First-principles data

HfTiNb8 intermetallic (Cmmm), +3% biaxial strain in the (010) plane by PBEsol -> longest distance from Nb to its first shell of neighbours 3.365 Å, strain normal to the (010) plane -4.379 %
potassium niobium oxide (KNbO3) (Amm2) by r²SCAN -> longest distance from Nb to its first shell of neighbours 2.185 Å
Nb5Ag intermetallic (Cmmm), +3% uniaxial strain along [100] by r²SCAN -> longest distance from Nb to its first shell of neighbours 3.373 Å, mean transverse strain -0.934 %
Nb3MoRu2 intermetallic (Cmmm), +0.75% biaxial strain in the (001) plane by r²SCAN -> longest distance from Nb to its first shell of neighbours 3.171 Å, strain normal to the (001) plane -0.653 %
niobium silicide (NbSi2) (Cmcm) by r²SCAN -> longest distance from Nb to its first shell of neighbours 2.969 Å
Nb5Pd (Cmmm), -1% biaxial strain in the (010) plane by r²SCAN -> longest distance from Nb to its first shell of neighbours 3.314 Å, strain normal to the (010) plane 1.034 %
Nb3V2Cr (Cmmm) by r²SCAN -> longest distance from Nb to its first shell of neighbours 3.219 Å
monoclinic NbLaO4, +0.8% uniaxial strain along [001] by r²SCAN -> longest distance from Nb to its first shell of neighbours 1.897 Å, mean transverse strain -0.171 %
zirconium tantalum niobium germanide (Zr2TaNbGe2) (Immm), +1.5% biaxial strain in the (001) plane by r²SCAN -> longest distance from Nb to its first shell of neighbours 2.808 Å, strain normal to the (001) plane -0.797 %
R-Nb2O5 (C2/m), +1% uniaxial strain along [010] by r²SCAN -> longest distance from Nb to its first shell of neighbours 2.207 Å, mean transverse strain -0.275 %
TaNbV3 intermetallic (Cm), at 6 GPa by r²SCAN -> longest distance from Nb to its first shell of neighbours 3.213 Å, change in volume -3.004 %
W8NbMo (P-1), -4.5% biaxial strain in the (001) plane by r²SCAN -> longest distance from Nb to its first shell of neighbours 2.819 Å, strain normal to the (001) plane 4.286 %